Mg2Zn2S3Te (R3m) (+1.5% biaxial strain in the (0001) plane, other dimensions held) was studied in TM (remark: doubtful: the cell isn't fully relaxed), where its strain energy E_s equals 4.187 meV atom⁻¹ and its mean biaxial stress (tension positive) equals 1.942 GPa.
Zn2MgSSe2 (#44) was studied in PBE0, where its theoretical min. direct gap equals 3.549 eV.
Within DFT (r2SCAN), Rh5Ag2 (#139) (+3% uniaxial strain along [001], other dimensions held) is found to have a N(E) within ~0.2 eV of E_F of 1.144 states/eV per atom, a strain energy E_s of 9.988 meV atom⁻¹ and a uniaxial stress σ (positive in tension) of 6.909 GPa.
BaFBr (#187) was studied in PET-OMAD-S (machine-learned potential), where its orientation-averaged phonon thermal conductivity at 300 K equals 2.457 W/mK, its 300 K lattice thermal conductivity (LTC) transverse to the c axis equals 2.767 W/mK, its κ_L,c(300 K) equals 1.835 W/mK and its isotopically pure lattice thermal conductivity κ_pure at 300 K, averaged over x, y and z equals 2.471 W/mK.
Within PBEsol+SOC, GeSi3 (#115) (+4.5% shear strain between [100] and [001]) is found to have a theoretical VBM–CBM gap of 0.00 eV.
Within DFT (r2SCAN), Cs4Au2PAs (Amm2) (remark: doubtful) is found to have a static k value of 13.8.
RuPt (P4/mmm) was studied in DFT (r2SCAN), where its lowest zone-center optical phonon frequency (negative if imaginary) equals 157.7 1/cm.
Hg3S2Se (R3m) was studied in hybrid DFT (HSE06), where its cell volume per atom equals 27.1 Å³/atom.
Within DFT-LDA, Hf2Si3C5 (#119) is found to have an enthalpy of formation of -0.10 eV atom⁻¹.
Within rev-vdW-DF2, Cd3Be2Se5 (#160) is found to have a cell volume per atom of 24.1 Å³/atom.
VW2Si2 (#127) was studied in SevenNet-0 (machine-learned potential), where its cell volume per atom equals 14.3 Å³/atom.
Au3In2Sb5 (#160) was studied in PET-MAD-S 1.6 (machine-learned potential), where its Voigt–Reuss–Hill shear modulus equals 6.60 GPa, its Hill-averaged Young's modulus equals 19.04 GPa, its elastic constant C11 equals 67.89 GPa, its elastic constant C12 equals 50.64 GPa, its elastic constant C13 equals 49.02 GPa and its elastic constant C33 equals 64.61 GPa.
Within GFN1-xTB (tight binding), SnPbGe3Si3 (Pm) (+1.6% biaxial strain in the (001) plane, other dimensions held) (remark: without LO-TO splitting) is found to have a highest phonon wavenumber at q = 0 (without LO–TO splitting) of 311 1/cm.
AlIn3O6 (#148) was studied in DFT (PBEsol), where its static k value equals 11.4.
B3AlP3As (#25) was studied in GFN1-xTB (tight binding), where its lowest zone-center optical phonon frequency (negative if imaginary) equals 49.30 1/cm.
ZnCs2F5 (#123) (+2% biaxial strain in the (001) plane) was studied in DFT (r2SCAN), where its lowest zone-center optical phonon frequency (negative if imaginary) equals 54.18 1/cm.